## HfO2/SiO2 on Si(001), Si atom (bonded to 3 Si at 2.32 to 2.34 Å and 1 As at 2.38 Å; bonded to the added As; 2.0 Å into the Si from the Si/SiO2 interface at the channel's upper face) at a Si dangling bond (backed by two Si and one O) with As in place of the Si (charge 0; 0.5 Å into the Si from the Si/SiO2 interface at the channel's upper face) in a stack
HSE06 ΔSCF results
remark: atoms' shifts narrowly missed their lab check; one small model of the interface; the frozen core made Si's shifts 12% too large in test molecules
ΔBE(Si 2p) vs. the interior mean of defect-free Si: -0.14 eV

## monoclinic ZrO2 in P21/c, Al on Zr's site next to interstitial H, charge -2, C1 symmetry, local vibrational mode: the 3rd highest of 3
RPBE at r²SCAN's lattice results
harmonic mode frequency ω (72-site supercell, Brillouin zone sampled at one point): 939 1/cm

## Al-decorated O vacancy (2 adjacent Hf replaced with 2 Al) in the vicinity of the a-HfO₂-on-a-InGaZn₄O₇ interface, 0.2 Å from interface 1 on the amorphous HfO₂ side
HSE06 hybrid DFT results
remark: one site in one model; the defect moves or rebonds away from this site; a lower structure may be missing; includes a wider rearrangement of the stack; a hybrid's energy for a metal is a doubtful reference; not checked against measurements
passivation reaction energy (negative if exothermic) exchanging atoms with fcc Al and hcp Hf (Fermi level at mid-gap of amorphous InGaZn4O7): 8.37 eV

## layered hexagonal Ga₀.₇₅Sc₀.₂₅N doped with 16.7 cat% Gd, held flat, zero external stress, random alloy modelled by one Ga₂₈Sc₁₂Gd₈N₄₈ SQS
DFT-LDA results
remark: not checked against measurements
total energy relative to the wurtzite structure: 159.3 meV per formula unit

## a-Al₂O₃ with an OH site density of 7.2 sites/nm², reaction [C6H4N3]* + MoO2Cl2 → Cl* + [C6H4N3]MoO2Cl at a full inhibitor layer of benzotriazole (bound by benzotriazole + OH* → C6H4N3* + H2O; 3.6 per nm²), less one molecule per cell,, surface cell area 1.11 nm²
ωB97M-V//r²SCAN+rVV10 results
remark: not checked against measurements; from a constrained structure, not a true saddle; one patch of a glass that a learned potential made; the slab has a lower form
apparent barrier (transition state vs. separated reactants): 0.49 eV
activation barrier from the adsorbed state: 1.82 eV

## Mo(110) slab with a p(2×1) array of O adatoms in threefold-coordinated hollows (½ monolayer), surface Mo atom (bonded to 2 O and 10 Mo, and to Br of the adsorbate; 1.1 Å below the adsorbate-free surface's top heavy atom) beside reacted HBr (split into Br (on Mo) and H (on Mo)), θ = 0.89 nm⁻²
r²SCAN ΔSCF on r²SCAN+rVV10 geometries results
remark: other products may be lower
Mo 3d5/2 core-level binding energy relative to EF (calibrated against one experimental peak): 228.33 eV
Mo 3d5/2 chemical shift referenced to the substrate's own Mo 3d5/2 line: 0.43 eV
initial-state contribution to the Mo 3d5/2 core-level shift relative to the substrate peak: 0.55 eV
final-state relaxation term in BE(Mo 3d5/2) − BE(substrate Mo 3d5/2): -0.12 eV

## wurtzite-structure AlN with 8.33% of its cation sites occupied by La, (0001) film, equibiaxial strain +3%, one SQS realization, cell contents Al₄₄La₄N₄₈
DFT-LDA results
remark: not checked against measurements
longitudinal wave velocity along the c axis at constant electric displacement: 9.03 km/s

## aqueous-phase [Fe(NH₂OH)₂(H₂O)₄]3+, octahedral, sextet, ligand bound by 2 O on N, protonated at amine N ×2; ligand, in any protonation state: hydroxylamine
ωB97M-V/SMD//B3LYP-D4 with 12 explicit outer waters results
total intrinsic atomic orbital (IAO) charge on the outer waters: 0.74 e

## the gas-phase dissociative electron attachment e⁻ + WO2(OiPr)2 → WO2(OiPr)⁻ + OiPr
r²SCAN-D4//ωB97X-D3(BJ) results
remark: not checked against measurements
thermochemical reaction threshold ΔE(0 K): 2.90 eV

## Si-terminated IrSi(011) slab with Ag substituted at one Si site 1.5 Å below the surface, lattice constants ordered b < a < c
r²SCAN+rVV10 on rescaled rev-vdW-DF2 geometries results
remark: the same calculation in rev-vdW-DF2 missed its lab check on pure metals; metastable, as the impurity lies lower away from the site; reference state: a whole plane shifted sideways, so it may depend on the slab's size
segregation energy ΔE_seg referenced to a like site 4.5 Å beneath the surface (negative values favour this site): -0.17 eV

## GaAs, Er dopant on a Ga site (Er_Ga), neutral charge state
r²SCAN + T-matrix and Boltzmann transport results
remark: this method missed its lab check
κ_lat(300 K) at a defect concentration of 1×10¹⁷ cm⁻³: 42.4 W m⁻¹ K⁻¹
lattice thermal conductivity at room temperature for a defect concentration of 1 × 10¹⁸ cm⁻³: 40.8 W m⁻¹ K⁻¹
phonon thermal conductivity at room temperature and a defect density of 1 × 10¹⁹ cm⁻³: 33.9 W m⁻¹ K⁻¹
lattice thermal conductivity κL (300 K, 1e20 defects/cm³): 20.2 W m⁻¹ K⁻¹
300 K lattice thermal conductivity at a defect density of 1E21 cm-3: 8.18 W m⁻¹ K⁻¹

## the reaction CH3CCHC* → CH2CCHC* + H* on Ni/Si-terminated NiSi(111)
r²SCAN+rVV10//rev-vdW-DF2 results
remark: not checked against measurements
reaction energy relative to isolated adsorbed species, without coadsorbate interactions: 0.05 eV

## amorphous InGaZnO4 (cooled at 3 K/ps), O atom (bonded to 1 In, 2 Ga and 1 Zn; 2.81 Å from the defect) at an O vacancy (charge 0; the missing O was bonded to 1 In, 1 Ga and 2 Zn; nearest metals In at 1.5 Å, Ga at 1.8 Å, Zn at 2.2 Å, Zn at 2.7 Å and Ga at 3.5 Å)
HSE06 on r²SCAN geometries results
remark: such values missed their lab check; a learned potential made the glass; includes a lasting rearrangement of the glass
¹⁷O quadrupolar coupling constant C_Q: -3.06 MHz

## Ti adsorbed on free-standing single-layer GaSe
HSE06 hybrid DFT results
remark: the same atoms are lower as another defect; such sites, shapes and spins missed their lab check
total spin magnetization for charge state +2: 2 μB
dNN(Ti–Se), q = +2: 2.59 Å
vertical distance of Ti above the outermost atomic plane, charge +2: 1.40 Å
Bader net charge on titanium in charge state +2: 1.36 e
total spin magnetization for charge state +1: 3 μB
dNN(Ti–Se), q = +1: 2.65 Å

## clean Si(001)-(2×1) surface, reaction SnH4(g) → SnH3* + H* (dissociative adsorption) at neighbouring atoms of two dimers in one row (bare Ge and bare Ge), 2.36 nm² supercell
r²SCAN+rVV10 results
remark: a state with two lone dangling bonds may have a lower, spin-polarized form
Sn-Ge bond length of the newly formed bond in the product: 2.60 Å
H-Ge bond length of the newly formed bond in the product: 1.53 Å

## a Si dangling bond (backed by two Si and one O) near the interface of SiO2 on Si0.75Ge0.25(001) strained to Si, 0.7 Å into the Si0.75Ge0.25 from interface 2, total charge 0, reaction: Si-H + HF → Si-F + H2
r²SCAN+rVV10 results
remark: one path at one site in one model; an end point may not be fully relaxed; the products have a lower arrangement; not checked against measurements
ΔE of the final state (reference: passivated site alone at q = 0 and free HF): -0.41 eV

## reaction Ru(acac)3* → Ru(CH3C(O)CHC(CH2)O)(acac)2* + H* on Ru(0001) precovered with 12.6 Si per nm², 1.59 nm² cell, acac: acetylacetonate
RPBE//rev-vdW-DF2 results
remark: the layer has a lower arrangement that the search missed; the barrier may be far too high, as the path may not begin at the reactant's lowest pose; the surface itself rearranges; the layer rearranges into a lower form than its reference; the search may have missed a lower arrangement of the layer; only an estimate, as no saddle converged; it binds differently on the clean surface
ΔΔE_TS (covered − clean, each vs. gas phase): 0.65 eV

## [In(C₆H₄NO₂)(H₂O)₄]2+ in water, octahedral, singlet, ligand bound by 1 carboxyl O and 1 ring N; ligand, in any protonation state: picolinate
B3LYP-D4/C-PCM with no outer waters results
highest normal-mode frequency (harmonic): 3797 1/cm

## adsorbed IrCl on Ir(111) with preadsorbed O at 9.7 atoms/nm², supercell area of 1.03 nm²
r²SCAN+rVV10//rev-vdW-DF2 results
remark: the same calculation in rev-vdW-DF2 missed its lab check on clean surfaces; the layer rearranges into a higher form than its reference, and a lower one may exist; the search may have missed a lower arrangement of the layer
ΔEf (vs. Ir(s), HCl(g), H₂(g)): 0.44 eV
shift in adsorption energy vs. the clean surface (positive if weaker): 0.49 eV

## HfZrO4 in Pc, interstitial H, polar orthorhombic phase, Hf and Zr in alternate (001) planes, charge +1
r2SCAN meta-GGA results
remark: such values missed their lab check, which had only other elements; the frozen core may make Hf's shifts 10 to 20% too large
initial-state Hf 4f core-level binding energy shift relative to the pristine crystal for an atom 2.5 Å from the defect center: 0.23 eV
initial-state Hf 4f core-level binding energy shift relative to the pristine crystal for an atom 2.7 Å from the defect center: 0.20 eV
ΔEB(Hf 4f) relative to the perfect crystal (initial state, mean of 2 atoms 2.8 Å from the defect centre): 0.14 eV

## the gas-phase dissociation CoCp(CO)(PH3) → CoCp(CO) + PH3
B2GP-PLYP-D3(BJ)//ωB97X-D3(BJ) results
remark: not checked against measurements; the double hybrid and the other functionals disagree
dissociation energy at 0 K: 2.07 eV

## Si(100)-(2×1) passivated with one H per dimer atom (two per dimer), etch step H2O2(g) → H2O (near the surface, with no covalent bond to it) + O (on its neighbour Si), with the surface's Si-Si parted (the first reaction of H2O2 near the C-Si dimer bond of (*Si)2(*SiH)CH; C in place of the reacting Si atom), 1.18 nm² supercell
HSE06-D3(BJ)//r²SCAN+rVV10 with a ωB97M-V cluster correction results
remark: not checked against measurements
E_ads of the reactant prior to reaction (more negative = stronger binding): -0.37 eV
ΔE from the separated reactants to the product: -2.02 eV

## beta-Si3N4 in P63/m, Er on Si's site
r²SCAN with HSE06 band edges results
remark: the host's gap may be too narrow; this method missed its lab check; 4f levels left out
(0/1-) thermodynamic transition level above the valence band edge: 0.81 eV
(0/1-) thermodynamic transition level below the conduction band edge: 4.96 eV

## gas-phase dissociation Ti(C5Me5)(OMe)⁺ → Ti(C5Me5) + OCH3⁺ (rearranged)
ωB97M-V//ωB97X-D3(BJ) results
remark: not checked against measurements; a ground state's spin is unsure
ΔE of dissociation at 0 K: 6.67 eV